Calculations on cubic SrCu4In [F-43m] with hybrid DFT (HSE06) yield a density of states within about 0.2 eV of the Fermi level of 0.341 states/eV per atom.

Calculations on orthorhombic Hf2Nb2CN2 [Imm2] with SG4 yield a density of states within about 0.2 eV of the Fermi level of 0.388 states/eV per atom.